Calculated properties

| compound | symmetry | system | functional | E_vac − EF [eV] | experimental value |
|---|---|---|---|---|---|
| La4Bi3 | I-43d | (100) surface, ending in Bi over 2 La | r2SCAN+rVV10 | 3.3 | - |
| tetragonal Ag6GeO4(SO4) | I4_1/amd | (0 0 1) slab, terminated by 2 O over 2 O and Ag | DFT-r2SCAN | 7.2 | - |
| tetragonal PdGa5 (0 0 1) surface | I4/mcm | terminated by Ga over 2 Ga | DFT-r2SCAN | 4.8 | - |
| AlB2-type ScB2 | P6/mmm | (10-10) surface, ending in half a plane of Sc over B | DFT-r2SCAN | 2.8 | ScB2 (P6/mmm): work function 2.9 eV (Richardson constant 4.6, thermionic emission) |
| rhombohedral Fe3AlGe (0001) surface | R-3m | terminated by a half-occupied layer of Ge over Fe3Al | DFT-r2SCAN | 5.0 | - |
| Sr3MnN4 | P1 | (100) surface, ending in Sr over N and Sr | DFT-r2SCAN | 2.1 | - |
| tetragonal EuCo2As2 (0 0 1) surface | I4/mmm | terminated by Eu over As | DFT-r2SCAN | 2.5 | - |
| SrHfSb2 | R-3m | (10-11) surface, ending in Sb over Hf | r2SCAN+rVV10 | 4.8 | - |
| Cr5Ge3 | I4/mcm | (100) surface, ending in Cr over Ge | DFT-r2SCAN | 4.2 | - |
| monoclinic MgTi5O10 (0 1 0) surface | P2_1/m | terminated by MgTiO2 over 2 O | DFT-r2SCAN | 2.2 | - |
| D022-TiGa3 | I4/mmm | (101) surface, ending in Ga over Ti | DFT-r2SCAN | 4.4 | - |
| tetragonal Pr2Pd2In (1 0 0) surface | P4/mbm | terminated by In over Pd | DFT-r2SCAN | 4.0 | - |
| CdSnAsP | R3m | (10-11) surface, ending in half a plane of As over Sn | r2SCAN+rVV10 | 5.1 | - |
| CaMg2Ni9 | R-3m | (01-12) surface, ending in 3 Ni over Mg | DFT-r2SCAN | 4.3 | - |
| rhombohedral Ba2CuAl (0001) surface | R3m | terminated by Ba over CuAl | r2SCAN+rVV10 | 2.6 | - |
| Bi2Ge3Te6 | R3m | (0001) surface, ending in Te over Bi, Te, Bi, Te, Ge, Te and Ge | r2SCAN+rVV10 | 3.9 | - |
| Fe7Co | P4/mmm | (101) surface, ending in 2 Fe over FeCo | DFT-r2SCAN | 3.9 | - |
| rhombohedral Cr3N2 (10-10) surface | R-3c | terminated by Cr3N2 over Cr3N2 | DFT-r2SCAN | 3.9 | - |
| A15 Zr3Au (1 0 0) surface | - | terminated by a half-occupied layer of Zr over Zr2Au | DFT-r2SCAN | 3.5 | - |
| tetragonal La2MnAgAs2O2 (1 0 2) surface | P-4m2 | terminated by AgO over As | DFT-r2SCAN | 3.8 | - |
| AlB2-type U2Ti (0001) surface | - | terminated by a half-occupied layer of Ti over 2 U | DFT-r2SCAN | 3.4 | - |
| orthorhombic Pt2PdAl (1 1 1) surface | Fmmm | terminated by Pd over PtAl | DFT-r2SCAN | 5.0 | - |
| orthorhombic PuSi (2 1 0) surface | Pnma | terminated by Si over Pu | DFT-r2SCAN | 3.5 | - |
| CrMnAl | I4mm | (001) surface, ending in Al over Mn | DFT-r2SCAN | 4.0 | - |